Calculated properties

When the (1 1 0) Rh₂NbCa surface in P4/mmm (6.7 Å slab) is calculated with rev-vdW-DF2 (remark: doubtful: it includes the strain energy of another functional's geometry), the surface energy is 1.52 J/m².

We ran DFT-LDA on the (112̄0) Sn₂Zr₄CN surface in P3̄m1 (8.3 Å slab) (remark: doubtful: it includes the strain energy of another functional's geometry) and found that its surface energy is 2.00 J/m².

We ran r2SCAN+rVV10 on the (112̄0) CoIr surface in P6̄m2 (4.0 Å slab) (remark: doubtful: the cell isn't fully relaxed) and found that its surface energy is 3.16 J/m².

We ran GGA-PBEsol on the (101̄0) Sn₆CuAu₂Ni₃ surface in P3̄1m (18.3 Å slab) and found that its surface energy is 1.13 J/m².

We ran HISS on the (1 1 0) TaKO₃ surface in C2/c (7.8 Å slab) (remark: doubtful: it includes the strain energy of another functional's geometry) and found that its surface energy is 0.48 J/m².

We ran r2SCAN+rVV10 on the (101̄1) Au₂Ca₄Ge surface in R3̄m (4.3 Å slab) (remark: doubtful: it includes the strain energy of another functional's geometry) and found that its surface energy is 0.84 J/m².

We ran r2SCAN+rVV10 on the (0 1 0) Y₅LaSb₆ surface in C2/m (19.6 Å slab) (remark: doubtful: it includes the strain energy of another functional's geometry) and found that its surface energy is 1.31 J/m².

We ran r²SCAN on the (1 1 0) ZnPd₃Mg₂ surface in P4/mmm (8.4 Å slab) and found that its surface energy is 1.33 J/m².